LAK on r2SCAN geometries gives an O atom (bonded to 2 In and 1 Zn; to 2 In and 2 Zn without the defect; 3.21 Å from the defect) at an O vacancy holding two H (charge +2; as one H on metal and a hydroxyl; the missing O was bonded to 2 In and 1 Zn; nearest metals Zn at 1.8 Å, In at 2.2 Å, In at 2.5 Å, In at 3.4 Å and In at 3.4 Å) in amorphous indium zinc oxide with an atomic In:Zn ratio of 5:1 (remark: such values missed their lab check; a learned potential made the glass) a C_Q (e²qQ/h) of ¹⁷O of -2.80 MHz.
LAK on r2SCAN geometries gives an O atom (bonded to 3 In; 3.57 Å from the defect) at interstitial H (charge -1; as H on metal; nearest metals In at 1.8 Å, In at 2.3 Å, Ga at 2.4 Å, Ga at 2.6 Å and Ga at 2.9 Å) in amorphous indium gallium oxide with an atomic In:Ga ratio of 3:1 (remark: such values missed their lab check; a learned potential made the glass; it may ionize in a larger cell; usually not the lowest form at this charge) a C_Q (e²qQ/h) of ¹⁷O of 4.55 MHz.
LAK on r2SCAN geometries gives an O atom (bonded to 1 In and 2 Ga at 1.84 to 2.25 Å) in amorphous indium gallium oxide with an atomic In:Ga ratio of 1:5 (melt-quench model no. 5, without defects) (remark: such values missed their lab check; a learned potential made the glass) a C_Q (e²qQ/h) of ¹⁷O of 5.34 MHz.
r2SCAN predicts that an O atom (bonded to 1 In and 3 Zn; 3.42 Å from the defect) at interstitial H (charge -1; as a hydroxyl; nearest metals Zn at 2.4 Å, Zn at 2.4 Å, In at 2.6 Å, Zn at 2.7 Å and In at 2.9 Å) in amorphous indium zinc oxide with an atomic In:Zn ratio of 1:5 (remark: such values missed their lab check; a learned potential made the glass; it may ionize in a larger cell; metals trap two of the electrons, and in HSE06 such forms are almost never as stable as charge +1) has a C_Q (e²qQ/h) of ¹⁷O of -2.75 MHz and an EFG asymmetry parameter η of 0.58.
LAK on r2SCAN geometries gives an O atom (bonded to 1 Ga and 3 Zn; 3.37 Å from the defect) at an O vacancy (charge +2; the missing O was bonded to 4 Zn; nearest metals Zn at 2.2 Å, Zn at 2.6 Å, Zn at 2.8 Å, Ga at 3.1 Å and Zn at 3.3 Å) in amorphous gallium zinc oxide with an atomic Ga:Zn ratio of 1:2 (remark: such values missed their lab check; a learned potential made the glass; includes a lasting rearrangement of the glass) a C_Q (e²qQ/h) of ¹⁷O of -1.66 MHz.
LAK on r2SCAN geometries predicts that an O atom (bonded to 1 In and 2 Ga; to 3 Ga without the defect; 1.45 Å from the defect) at an O vacancy (charge +2; the missing O was bonded to 1 In and 2 Ga; nearest metals In at 1.9 Å, Ga at 2.5 Å, Ga at 2.6 Å, Ga at 3.0 Å and Ga at 3.3 Å) in amorphous InGaZnO_x (In/Ga/Zn molar ratio 2/3/1) (remark: such values missed their lab check; a learned potential made the glass) has a C_Q (e²qQ/h) of ¹⁷O of 4.64 MHz.
r2SCAN with semicore states gives an O atom (bonded to 4 In at 2.14 to 2.20 Å) in am-In<sub>2</sub>O<sub>3</sub> (melt-quench model no. 7, without defects) (remark: such values missed their lab check; a learned potential made the glass) a C_Q (e²qQ/h) of ¹⁷O of 2.55 MHz.
r2SCAN predicts that an O atom (bonded to 1 In, 1 Ga and 1 Zn; 3.23 Å from the defect) at an O vacancy (charge 0; the missing O was bonded to 1 In and 2 Zn; nearest metals Zn at 1.7 Å, Zn at 1.8 Å, In at 1.8 Å, In at 3.2 Å and Ga at 3.5 Å) in amorphous InGaZnO_x (In/Ga/Zn molar ratio 3/1/2) (remark: such values missed their lab check; a learned potential made the glass; the sign means little, as η is near 1) has a C_Q (e²qQ/h) of ¹⁷O of 5.42 MHz and an EFG asymmetry parameter η of 0.91.
HSE06 on r2SCAN geometries predicts that an O atom (bonded to 2 In and 1 Ga; 2.99 Å from the defect) at an O vacancy (charge +2; the missing O was bonded to 4 In; nearest metals In at 2.3 Å, In at 2.4 Å, In at 2.5 Å, In at 2.8 Å and In at 3.0 Å) in amorphous indium gallium oxide with an atomic In:Ga ratio of 2:1 (remark: such values missed their lab check; a learned potential made the glass) has a C_Q (e²qQ/h) of ¹⁷O of 5.33 MHz.
r2SCAN with semicore states predicts that an O atom (bonded to 2 In and 2 Zn at 1.92 to 2.27 Å) (the lower in coupling of 2 such) in amorphous indium zinc oxide with an atomic In:Zn ratio of 1:1 (melt-quench model no. 7, without defects) (remark: such values missed their lab check; a learned potential made the glass) has a C_Q (e²qQ/h) of ¹⁷O of 1.83 MHz.
HSE06 on r2SCAN geometries predicts that an O atom (bonded to 1 In and 2 Ga; 2.80 Å from the defect) at interstitial H (charge +1; as a hydroxyl; nearest metals Ga at 2.3 Å, In at 2.5 Å, Ga at 2.8 Å, In at 2.9 Å and Zn at 3.0 Å) in amorphous InGaZnO_x (In/Ga/Zn molar ratio 5/1/3) (remark: such values missed their lab check; a learned potential made the glass; includes a lasting rearrangement of the glass) has a C_Q (e²qQ/h) of ¹⁷O of 4.51 MHz.
LAK on r2SCAN geometries predicts that an O atom (bonded to 2 Ga and 1 Zn; 2.50 Å from the defect) at an O vacancy with one H 3.1 Å away (charge -1; as H on metal; the missing O was bonded to 1 In, 2 Ga and 1 Zn; the metals nearest to the vacant site are Zn at 1.6 Å, In at 2.0 Å, Ga at 2.3 Å, In at 3.2 Å and Ga at 3.4 Å) in InGaZnO<sub>4</sub> in a low-density amorphous state at 5.24 g/cm³ (remark: such values missed their lab check; a learned potential made the glass; it may ionize in a larger cell; metals trap two of the electrons, and in HSE06 such forms are almost never as stable as charge +1) has a C_Q (e²qQ/h) of ¹⁷O of 5.57 MHz.
LAK on r2SCAN geometries gives an O atom (bonded to 2 Ga and 2 Zn at 1.88 to 2.14 Å) in amorphous InGaZnO_x (In/Ga/Zn molar ratio 1/2/1) (melt-quench model no. 5, without defects) (remark: such values missed their lab check; a learned potential made the glass; the sign means little, as η is near 1) a C_Q (e²qQ/h) of ¹⁷O of -1.66 MHz.
LAK on r2SCAN geometries predicts that an O atom (bonded to 1 In and 2 Ga; 3.71 Å from the defect) at an O vacancy (charge +2; the missing O was bonded to 1 In and 2 Ga; nearest metals Ga at 2.0 Å, Ga at 2.1 Å, In at 2.2 Å, Ga at 3.3 Å and Ga at 3.5 Å) in amorphous In-Ga oxide (In:Ga = 1:2) (remark: such values missed their lab check; a learned potential made the glass) has a C_Q (e²qQ/h) of ¹⁷O of 4.93 MHz.
HSE06 on r2SCAN geometries predicts that an O atom (bonded to 2 In and 2 Zn; to 3 In and 2 Zn without the defect; 2.54 Å from the defect) at an O vacancy holding one H (charge +1; as H on metal; the missing O was bonded to 1 In, 1 Ga and 1 Zn; nearest metals Ga at 1.8 Å, Zn at 1.9 Å, In at 2.3 Å, Ga at 3.2 Å and Ga at 3.5 Å) in amorphous In-Ga-Zn oxide (In:Ga:Zn = 3:2:1) (remark: such values missed their lab check; a learned potential made the glass) has a C_Q (e²qQ/h) of ¹⁷O of -1.68 MHz.
LAK on r2SCAN geometries gives an O atom (bonded to 2 Ga and 1 Zn; 2.53 Å from the defect) at interstitial H (charge +1; as a hydroxyl; nearest metals Zn at 2.4 Å, Ga at 2.5 Å, Ga at 2.5 Å, In at 2.7 Å and In at 2.8 Å) in amorphous InGaZnO_x (In/Ga/Zn molar ratio 1/4/1) (remark: such values missed their lab check; a learned potential made the glass) a C_Q (e²qQ/h) of ¹⁷O of 3.10 MHz.
LAK on r2SCAN geometries predicts that an O atom (bonded to 2 In and 2 Zn; 3.82 Å from the defect) at interstitial H (charge -1; as a hydroxyl; nearest metals Zn at 2.3 Å, In at 2.5 Å, In at 2.7 Å, In at 2.8 Å and In at 2.9 Å) in amorphous indium zinc oxide with an atomic In:Zn ratio of 2:1 (remark: such values missed their lab check; a learned potential made the glass; it may ionize in a larger cell; metals trap two of the electrons, and in HSE06 such forms are almost never as stable as charge +1) has a C_Q (e²qQ/h) of ¹⁷O of -2.33 MHz.
r2SCAN with semicore states gives an O atom (bonded to 3 Ga at 1.84 to 1.86 Å) (the lower in coupling of 2 such) in amorphous gallium zinc oxide with an atomic Ga:Zn ratio of 5:1 (melt-quench model no. 6, without defects) (remark: such values missed their lab check; a learned potential made the glass) a C_Q (e²qQ/h) of ¹⁷O of 6.08 MHz.
HSE06 on r2SCAN geometries predicts that an O atom (bonded to 2 In and 1 Zn; to 3 In and 1 Zn without the defect; 3.09 Å from the defect) at interstitial H (charge -1; as H on metal; nearest metals Zn at 1.7 Å, In at 1.9 Å, Zn at 2.9 Å, Zn at 3.4 Å and Ga at 3.5 Å) in amorphous InGaZnO_x (In/Ga/Zn molar ratio 2/1/3) (remark: such values missed their lab check; a learned potential made the glass; usually not the lowest form at this charge; includes a lasting rearrangement of the glass) has a C_Q (e²qQ/h) of ¹⁷O of 3.75 MHz.
LAK on r2SCAN geometries gives an O atom (bonded to 2 Ga and 1 Zn; 3.28 Å from the defect) at an O vacancy holding two H (charge +2; as one H on metal and a hydroxyl; the missing O was bonded to 2 Ga and 1 Zn; nearest metals Ga at 1.8 Å, Ga at 1.9 Å, Zn at 3.2 Å, Ga at 3.4 Å and Ga at 3.5 Å) in amorphous gallium zinc oxide with an atomic Ga:Zn ratio of 2:1 (remark: such values missed their lab check; a learned potential made the glass) a C_Q (e²qQ/h) of ¹⁷O of 5.04 MHz.
LAK on r2SCAN geometries gives an O atom (bonded to 2 Ga and 1 Zn at 1.82 to 1.98 Å) in amorphous InGaZnO_x (In/Ga/Zn molar ratio 1/1/2) (melt-quench model no. 8, without defects) (remark: such values missed their lab check; a learned potential made the glass) a C_Q (e²qQ/h) of ¹⁷O of 5.43 MHz.
r2SCAN predicts that an O atom (bonded to 2 In and 1 Ga; 3.15 Å from the defect) at interstitial H (charge -1; as a hydroxyl; nearest metals Ga at 2.6 Å, In at 2.6 Å, In at 2.6 Å, Ga at 3.1 Å and In at 3.2 Å) in amorphous indium gallium oxide with an atomic In:Ga ratio of 1:1 (remark: such values missed their lab check; a learned potential made the glass; it may ionize in a larger cell; metals trap two of the electrons, and in HSE06 such forms are almost never as stable as charge +1; includes a lasting rearrangement of the glass) has a C_Q (e²qQ/h) of ¹⁷O of 3.27 MHz and an EFG asymmetry parameter η of 0.68.
HSE06 on r2SCAN geometries gives an O atom (bonded to 3 Ga; to 3 Ga and 1 Zn without the defect; 3.80 Å from the defect) at interstitial H (charge -1; as a hydroxyl; nearest metals Zn at 2.4 Å, In at 2.7 Å, In at 2.8 Å, In at 2.8 Å and Ga at 3.4 Å) in amorphous In-Ga-Zn oxide (In:Ga:Zn = 4:2:3) (remark: such values missed their lab check; a learned potential made the glass; it may ionize in a larger cell; metals trap two of the electrons, and in HSE06 such forms are almost never as stable as charge +1; includes a lasting rearrangement of the glass) a C_Q (e²qQ/h) of ¹⁷O of 4.44 MHz.
r2SCAN predicts that an O atom (bonded to 2 In and 1 Zn; 2.71 Å from the defect) at an O vacancy holding one H (charge -1; as H on metal; the missing O was bonded to 2 In and 1 Ga; nearest metals Ga at 1.6 Å, In at 1.7 Å, In at 2.4 Å, Zn at 3.3 Å and Zn at 3.7 Å) in amorphous In-Ga-Zn oxide (In:Ga:Zn = 5:1:6) (remark: such values missed their lab check; a learned potential made the glass; it may ionize in a larger cell; metals trap two of the electrons, and in HSE06 such forms are almost never as stable as charge +1) has a C_Q (e²qQ/h) of ¹⁷O of 4.19 MHz and an EFG asymmetry parameter η of 0.47.